{"formula": "non-crystalline InGaZnO₄ formed by cooling at 3 kelvin per picosecond", "case": "O atom (bonded to 3 In at 2.05 to 2.20 Å), defect-free, quenched sample 3", "xc": "r²SCAN", "remark": "such values missed their lab check; a learned potential made the glass", "¹⁷O quadrupole coupling C_Q (eQV_zz/h) [MHz]": 3.37, "quadrupole asymmetry parameter η": 0.68}